Simulation summary

NiSn (space group P6_3/mmc) by r²SCAN → Ni–Ni nearest-neighbor distance 2.52 Å, Ni–Sn nearest-neighbor distance 2.60 Å
C13H16O2 (space group P2_1) by r²SCAN+rVV10 → valence-band separation E_v1 − E_v2 0.00 eV